{"compound": "NO₃Cl", "space_group": "P2₁", "method": "rev-vdW-DF2", "enthalpy of formation [eV atom⁻¹]": -0.19}
{"compound": "CsLa2I5", "space_group": "I4/mcm", "method": "r²SCAN+rVV10", "enthalpy of formation [eV atom⁻¹]": -1.67}
{"compound": "SOBr₂", "space_group": "P2₁/c", "method": "r²SCAN+D4", "enthalpy of formation [eV atom⁻¹]": -0.43}
{"compound": "BiCoS₃", "space_group": "Pnma", "method": "r²SCAN+rVV10", "enthalpy of formation [eV atom⁻¹]": -0.44}
{"compound": "antiperovskite Ni₃InN", "method": "r²SCAN+rVV10", "enthalpy of formation [eV atom⁻¹]": -0.17}
{"compound": "Ta2VSiC", "space_group": "Cmcm", "method": "DFT (r2SCAN)", "enthalpy of formation [eV atom⁻¹]": -0.66}
{"compound": "Cs₃AuPb₄", "space_group": "Pmmn", "method": "r²SCAN+rVV10", "enthalpy of formation [eV atom⁻¹]": -0.37}
{"compound": "LiGe", "space_group": "I4₁/a", "method": "DFT (r2SCAN)", "enthalpy of formation [eV atom⁻¹]": -0.30}
{"compound": "WOs8Pd", "space_group": "Amm2", "method": "DFT-PBE", "enthalpy of formation [eV atom⁻¹]": 0.02}
{"compound": "Cd₃Fe(SO₄)₄", "space_group": "Pm", "method": "DFT-PBEsol", "enthalpy of formation [eV atom⁻¹]": -1.38}
{"compound": "Hf5BeTe2", "space_group": "I4/mcm", "method": "r²SCAN+rVV10", "enthalpy of formation [eV atom⁻¹]": -0.45}
{"compound": "Heusler Mn₂VAl", "method": "DFT-PBEsol", "enthalpy of formation [eV atom⁻¹]": -0.28}
{"compound": "La₅Cu₃O₁₁", "space_group": "P4/mmm", "method": "DFT-PBE", "enthalpy of formation [eV atom⁻¹]": -2.41}
{"compound": "HoScO₂Cl₂", "space_group": "P2₁/m", "method": "r²SCAN+rVV10", "enthalpy of formation [eV atom⁻¹]": -3.42}
{"compound": "cubic Laves phase NpOs₂", "method": "DFT-PBE", "enthalpy of formation [eV atom⁻¹]": 0.03}
{"compound": "TlBiTe₂", "space_group": "R3̄m", "method": "DFT-PBE", "enthalpy of formation [eV atom⁻¹]": -0.31}
{"compound": "Y₃Pd₂", "space_group": "R3̄", "method": "DFT-PBEsol", "enthalpy of formation [eV atom⁻¹]": -0.72}
{"compound": "aragonite-type LaBO₃", "method": "DFT-PBEsol", "enthalpy of formation [eV atom⁻¹]": -3.15}
{"compound": "LaTa₃O₉", "space_group": "P4/mmm", "method": "DFT (r2SCAN)", "enthalpy of formation [eV atom⁻¹]": -3.25}
{"compound": "Cs₃Cr₃Te₄", "space_group": "P6₃/m", "method": "r²SCAN+rVV10", "enthalpy of formation [eV atom⁻¹]": -0.72}
{"compound": "LiMgZrN₂", "space_group": "P3m1", "method": "DFT (r2SCAN)", "enthalpy of formation [eV atom⁻¹]": -1.09}
{"compound": "Tl₂HgO₂", "space_group": "P3̄m1", "method": "r²SCAN+rVV10", "enthalpy of formation [eV atom⁻¹]": -0.61}
{"compound": "Au₆IBr₃", "space_group": "Cmcm", "method": "DFT (r2SCAN)", "enthalpy of formation [eV atom⁻¹]": -0.08}
{"compound": "RbZn₂PS", "space_group": "I4mm", "method": "DFT (r2SCAN)", "enthalpy of formation [eV atom⁻¹]": -0.77}